Calculated properties

[transition-state theory on HSE06-D3(BJ)//r2SCAN+rVV10] m-HfO2(-111) (clean), reaction MoF6 → MoF5* + F* (dissociative adsorption), surface cell area 1.31 nm² (remark: r2SCAN+rVV10 missed its lab check on barriers; a higher saddle may lie on the way; a lower path may exist; the saddle covers only a later part of the step): decadic logarithm of the kinetic constant in 1/s from the starting configuration of the reaction path at 100 °C = 0.1, decadic logarithm of the kinetic constant in 1/s from the starting configuration of the reaction path at 200 °C = 2.6, decadic logarithm of the kinetic constant in 1/s from the starting configuration of the reaction path at 300 °C = 4.2, decadic logarithm of the kinetic constant in 1/s from the starting configuration of the reaction path at 400 °C = 5.4
[transition-state theory on rev-vdW-DF2//r2SCAN+rVV10] otherwise clean Si(001)-2×1, strained by +3.0% in its plane, reaction H* + H* → H2(g) (recombinative desorption) at neighbouring atoms of two dimers in one row (Si-H and Si-H), 2.51 nm² cell (remark: r2SCAN+rVV10 missed its lab check on barriers; a bare dimer is flat rather than buckled in some state; on this stretched face a flat dimer may be lower): log10(k/s⁻¹) at 400 °C = -0.6, log10(k/s⁻¹) at 600 °C = 2.8, log10(k/s⁻¹) at 800 °C = 4.9, log10(k/s⁻¹) at 1000 °C = 6.3
[transition-state theory on r2SCAN+rVV10] α-cristobalite SiO2(101) with 4.9 single silanols per nm², reaction Zn-O-H* + Hf(NMe2)4 → Zn-O-Hf(NMe2)3* + HNMe2 (next cycle's ligand exchange; following O-H* + ZnMe2 → O-ZnMe* + CH4 and then O-ZnMe* + H2O → O-Zn(OH)* + CH4; the grafted Zn is bonded to one O and one OH of the surface), 1.63 nm² cell (remark: this method missed its lab check on barriers; a barrierless path may exist; a lower path may exist; the products lie above the transition state): log10 of the rate coefficient in s⁻¹ for crossing the barrier out of the adsorbed state at 100 °C = 8.2, log10 of the rate coefficient in s⁻¹ for crossing the barrier out of the adsorbed state at 200 °C = 9.2, log10 of the rate coefficient in s⁻¹ for crossing the barrier out of the adsorbed state at 300 °C = 9.9, log10 of the rate coefficient in s⁻¹ for crossing the barrier out of the adsorbed state at 400 °C = 10.4
[transition-state theory on r2SCAN+rVV10] clean AlAs (110), reaction N (adatom) + As (top layer) → N (top layer) + As (adatom) (an adatom's exchange into the top layer), surface cell area 1.36 nm² (remark: not checked against measurements; a lower path may exist): log10(k/s⁻¹) at 400 °C = 10.7, log10(k/s⁻¹) at 550 °C = 11.0, log10(k/s⁻¹) at 700 °C = 11.3